Calculated properties

| Formula | Symmetry | System | Functional | Electronic density of states near the Fermi level (within about 0.2 eV) [states/eV per atom] | Largest single-site spin moment (m_max) [μB] |
|---|---|---|---|---|---|
| orthorhombic BiMoO4 | No. 30 | (010) surface plane, 5.4 Å slab | DFT (LDA) | 0.479 | 0.000 |